{"compound": "iron disilicide", "space_group": "P4/mmm", "method": "PBEsol+DMFT", "long-time d-shell moment in the paramagnet (maximum over sites) [Bohr magnetons]": 0.171, "maximum instantaneous local moment of a d shell [Bohr magnetons]": 1.571, "quasiparticle mass renormalization": 1.338}
{"compound": "VHf2S3Se3", "space_group": "P3m1", "system": "at the lattice parameters of VPt2S3Se3", "method": "PBEsol+DMFT", "long-time d-shell moment in the paramagnet (maximum over sites) [Bohr magnetons]": 1.129, "maximum instantaneous local moment of a d shell [Bohr magnetons]": 2.053, "quasiparticle mass renormalization": 2.015}
{"compound": "Ni3InN", "space_group": "Pm-3m", "method": "PBEsol+DMFT", "long-time d-shell moment in the paramagnet (maximum over sites) [Bohr magnetons]": 0.013, "maximum instantaneous local moment of a d shell [Bohr magnetons]": 1.014, "quasiparticle mass renormalization": 1.304}
{"compound": "dimolybdenum nitride", "space_group": "P-31m", "method": "PBEsol+DMFT", "long-time d-shell moment in the paramagnet (maximum over sites) [Bohr magnetons]": 0.078, "maximum instantaneous local moment of a d shell [Bohr magnetons]": 1.754, "quasiparticle mass renormalization": 1.133}
{"compound": "PbNi2Sn2O7", "space_group": "I4/mmm", "method": "PBEsol+DMFT", "remark": "not the ground state", "long-time d-shell moment in the paramagnet (maximum over sites) [Bohr magnetons]": 1.885, "maximum instantaneous local moment of a d shell [Bohr magnetons]": 1.915}
{"compound": "ScPd5P", "space_group": "P4/mmm", "method": "PBEsol+DMFT", "long-time d-shell moment in the paramagnet (maximum over sites) [Bohr magnetons]": 0.013, "maximum instantaneous local moment of a d shell [Bohr magnetons]": 0.722, "quasiparticle mass renormalization": 1.022}
{"compound": "corundum V2O3", "space_group": "R-3c", "system": "+2% biaxial strain in the (11-20) plane", "method": "PBEsol+DMFT", "long-time d-shell moment in the paramagnet (maximum over sites) [Bohr magnetons]": 1.131, "maximum instantaneous local moment of a d shell [Bohr magnetons]": 1.902, "quasiparticle mass renormalization": 3.176}
{"compound": "WMo2O8", "space_group": "P-3m1", "method": "PBEsol+DMFT", "long-time d-shell moment in the paramagnet (maximum over sites) [Bohr magnetons]": 0.100, "maximum instantaneous local moment of a d shell [Bohr magnetons]": 1.592, "quasiparticle mass renormalization": 1.072}
{"compound": "Fe5Al4Si", "space_group": "P4/mmm", "system": "-3% biaxial strain parallel to (110)", "method": "PBEsol+DMFT", "long-time d-shell moment in the paramagnet (maximum over sites) [Bohr magnetons]": 0.485, "maximum instantaneous local moment of a d shell [Bohr magnetons]": 1.668, "quasiparticle mass renormalization": 1.540}
{"compound": "VCr3Se5S", "space_group": "P1", "method": "PBEsol+DMFT", "long-time d-shell moment in the paramagnet (maximum over sites) [Bohr magnetons]": 3.176, "maximum instantaneous local moment of a d shell [Bohr magnetons]": 3.397}
{"compound": "half-Heusler NbRuSb", "space_group": "F-43m", "method": "PBEsol+DMFT", "long-time d-shell moment in the paramagnet (maximum over sites) [Bohr magnetons]": 0.060, "maximum instantaneous local moment of a d shell [Bohr magnetons]": 1.701}
{"compound": "MoNi3", "space_group": "Pm-3n", "method": "PBEsol+DMFT", "long-time d-shell moment in the paramagnet (maximum over sites) [Bohr magnetons]": 0.078, "maximum instantaneous local moment of a d shell [Bohr magnetons]": 1.797, "quasiparticle mass renormalization": 1.255}
{"compound": "Pt2PdSi", "space_group": "Fmmm", "method": "PBEsol+DMFT", "long-time d-shell moment in the paramagnet (maximum over sites) [Bohr magnetons]": 0.012, "maximum instantaneous local moment of a d shell [Bohr magnetons]": 0.757, "quasiparticle mass renormalization": 1.010}
{"compound": "Hf2VAu", "space_group": "P4/mmm", "method": "PBEsol+DMFT", "long-time d-shell moment in the paramagnet (maximum over sites) [Bohr magnetons]": 0.883, "maximum instantaneous local moment of a d shell [Bohr magnetons]": 2.050, "quasiparticle mass renormalization": 1.513}
{"compound": "CuCl3", "space_group": "C2/m", "system": "under uniaxial strain of -2.4% in the [001] direction", "method": "PBEsol+DMFT", "long-time d-shell moment in the paramagnet (maximum over sites) [Bohr magnetons]": 0.066, "maximum instantaneous local moment of a d shell [Bohr magnetons]": 0.500, "quasiparticle mass renormalization": 1.025}
{"compound": "cubic perovskite BaFeO3", "system": "pressure: 1.5 GPa", "method": "PBEsol+DMFT", "long-time d-shell moment in the paramagnet (maximum over sites) [Bohr magnetons]": 3.797, "maximum instantaneous local moment of a d shell [Bohr magnetons]": 3.955}